{"compound": "Re3S4Br", "space_group": "P21/c", "method": "r2SCAN shifted to the HSE06 gap", "refractive index at long wavelengths": 2.85, "electronic permittivity": 8.12, "refractive index at 589 nm": 3.15, "birefringence at long wavelengths": 0.146, "birefringence at 589 nm": 0.229, "onset of direct absorption at 1 per μm [eV]": 2.57}
{"compound": "NpHI₂", "space_group": "Cm", "method": "r2SCAN+rVV10 shifted to the HSE06 gap", "refractive index at long wavelengths": 2.26, "electronic permittivity": 5.10, "refractive index at 589 nm": 2.35, "birefringence at long wavelengths": 0.025, "birefringence at 589 nm": 0.045, "Abbe number": 15}
{"compound": "C₁₀H₂₄N₂O₄", "space_group": "C2/m", "method": "r2SCAN+rVV10 shifted to the HSE06 gap", "refractive index at long wavelengths": 1.52, "electronic permittivity": 2.31, "refractive index at 589 nm": 1.53, "birefringence at long wavelengths": 0.091, "birefringence at 589 nm": 0.097, "Abbe number": 65}
{"compound": "Dy3CoGaSe7", "space_group": "P63", "method": "r2SCAN shifted to the HSE06 gap", "refractive index at long wavelengths": 2.66, "electronic permittivity": 7.06, "refractive index at 589 nm": 2.88, "birefringence at long wavelengths": 0.076, "birefringence at 589 nm": 0.191, "onset of direct absorption at 1 per μm [eV]": 2.30}
{"compound": "RbGeBrF₂", "space_group": "P2₁/m", "method": "r2SCAN+rVV10 shifted to the HSE06 gap", "refractive index at long wavelengths": 1.73, "electronic permittivity": 2.98, "refractive index at 589 nm": 1.77, "birefringence at long wavelengths": 0.306, "birefringence at 589 nm": 0.369, "Abbe number": 21}
{"compound": "BiCO₃", "space_group": "R-3m", "method": "r2SCAN shifted to the HSE06 gap with spin–orbit coupling", "refractive index at long wavelengths": 2.40, "electronic permittivity": 5.76, "refractive index at 589 nm": 2.76, "birefringence at long wavelengths": 0.232, "birefringence at 589 nm": 0.716, "onset of direct absorption at 1 per μm [eV]": 2.25}
{"compound": "Cs₄I₃Cl", "space_group": "Cmmm", "method": "r2SCAN+rVV10 shifted to the HSE06 gap", "refractive index at long wavelengths": 1.68, "electronic permittivity": 2.81, "refractive index at 589 nm": 1.71, "birefringence at long wavelengths": 0.003, "birefringence at 589 nm": 0.004, "Abbe number": 29}
{"compound": "KY3Ag2Se6", "space_group": "C2/m", "method": "r2SCAN+rVV10 shifted to the HSE06 gap", "refractive index at long wavelengths": 2.55, "electronic permittivity": 6.49, "refractive index at 589 nm": 2.75, "birefringence at long wavelengths": 0.106, "birefringence at 589 nm": 0.146, "onset of direct absorption at 1 per μm [eV]": 3.00}
{"compound": "Tb₃DyN₄", "space_group": "Pm-3m", "method": "r2SCAN shifted to the HSE06 gap", "remark": "4f levels left out", "refractive index at long wavelengths": 3.20, "electronic permittivity": 10.2, "refractive index at 589 nm": 2.87, "onset of direct absorption at 1 per μm [eV]": 1.06, "calculated onset above band gap [eV]": 0.26, "onset of direct absorption at 10 per μm [eV]": 1.21}
{"compound": "Ba₂AgO₂Br", "space_group": "R-3m", "method": "r2SCAN+rVV10 shifted to the HSE06 gap", "refractive index at long wavelengths": 1.90, "electronic permittivity": 3.60, "refractive index at 589 nm": 1.95, "birefringence at long wavelengths": 0.024, "birefringence at 589 nm": 0.034, "Abbe number": 22}
{"compound": "C₃₀H₂₂Cl₂CuN₂O₁₂", "space_group": "P-1", "method": "r2SCAN+rVV10 shifted to the HSE06 gap", "refractive index at long wavelengths": 1.80, "electronic permittivity": 3.26, "refractive index at 589 nm": 1.86, "birefringence at long wavelengths": 0.423, "birefringence at 589 nm": 0.489, "Abbe number": 20}
{"compound": "NaCr₅Se₈", "space_group": "C2/m", "method": "r2SCAN shifted to the HSE06 gap", "refractive index at long wavelengths": 3.38, "electronic permittivity": 11.5, "refractive index at 589 nm": 3.20, "birefringence at long wavelengths": 0.221, "birefringence at 589 nm": 0.934, "onset of direct absorption at 1 per μm [eV]": 1.08}
{"compound": "KScGeSe3", "space_group": "P21/m", "method": "r2SCAN+rVV10 shifted to the HSE06 gap", "refractive index at long wavelengths": 2.78, "electronic permittivity": 7.73, "refractive index at 589 nm": 3.52, "birefringence at long wavelengths": 0.589, "birefringence at 589 nm": 1.888, "onset of direct absorption at 1 per μm [eV]": 1.66}
{"compound": "LiAgNp₂O₂Te₂", "space_group": "P-4m2", "method": "r2SCAN shifted to the HSE06 gap", "refractive index at long wavelengths": 2.68, "electronic permittivity": 7.19, "refractive index at 589 nm": 2.95, "birefringence at long wavelengths": 0.039, "birefringence at 589 nm": 0.076, "onset of direct absorption at 1 per μm [eV]": 2.45}
{"compound": "Li₈FeO₆", "space_group": "P-1", "method": "r2SCAN+U shifted to the HSE06 gap", "refractive index at long wavelengths": 2.01, "electronic permittivity": 4.04, "refractive index at 589 nm": 2.21, "birefringence at long wavelengths": 0.259, "birefringence at 589 nm": 0.442, "onset of direct absorption at 1 per μm [eV]": 2.57}
{"compound": "Rb₃LiSi₄", "space_group": "Pnma", "method": "r2SCAN shifted to the HSE06 gap", "refractive index at long wavelengths": 2.64, "electronic permittivity": 6.98, "refractive index at 589 nm": 3.33, "birefringence at long wavelengths": 0.100, "birefringence at 589 nm": 0.401, "onset of direct absorption at 1 per μm [eV]": 2.14}